DFT results

We ran GGA-PBEsol on orthorhombic Ba3Zn2O5 (Immm, orthorhombic) and found that its volume is 16.4 Å³ per atom.

We ran GGA-PBEsol on Al2PAs (P3m1) (+2.4% biaxial strain in the (0001) plane, other dimensions held) and found that its lowest optical phonon at the zone centre (negative if imaginary) is 86.94 cm⁻¹.

Measurements on unstrained CoGe2 (face-centered orthorhombic) find a density of 7.5 g/cm³. When orthorhombic CoGe2 (Cmce, orthorhombic) (-1.5% biaxial strain in the (001) plane) is calculated with r²SCAN, the lattice constant a is 10.63 Å, the lattice constant b is 5.519 Å, the lattice constant c is 5.662 Å, the density is 8.166 g/cm³, the mean distance to the nearest neighbour is 2.428 Å and the shortest distance from Ge to its first shell of neighbours is 2.423 Å.

We ran Tersoff (force field) on zinc blende SiGe (+1.2% uniaxial strain along [001]) and found that its energy relative to the unstrained cell is 1.038 meV/atom and its uniaxial stress, positive in tension is 1.311 GPa.

When rhombohedral Ge5S4Te (R-3m, rhombohedral) is calculated with GGA-PBEsol, the lowest optical phonon at the zone centre (negative if imaginary) is -103.9 cm⁻¹.

We ran r²SCAN+rVV10 on orthorhombic Ge3Se (Cmcm, orthorhombic) and found that its volume is 20.2 Å³ per atom.

We ran SCAN on trigonal MgSnSe2 (P3m1, trigonal) and found that its energy of formation is -0.85 eV per atom.

We ran SevenNet-0 (machine-learned potential) on tetragonal InTiPt6 (P4/mmm, tetragonal) (remark: without LO-TO splitting) and found that its top optical phonon is 181 cm⁻¹.